| Crystal | System | Theory | Remark | Bader charge of Hf (ground state) [e] | Bader charge of Hf (with the core hole, counting its charge) [e] |
|---|---|---|---|---|---|
| hydroxylated m-HfO2(-111) with terminal and bridging OH coverages of 2.3 and 2.3 nm⁻² | surface Hf atom (bonded to 6 O, and to Cl of the adsorbate; 1.6 Å below the adsorbate-free surface's top heavy atom) beside intact adsorbed SiMe3Cl, coverage 0.76 per nm² | r2SCAN on r2SCAN+rVV10 geometries | at best metastable, as a reacted form is lower | 2.65 | 2.79 |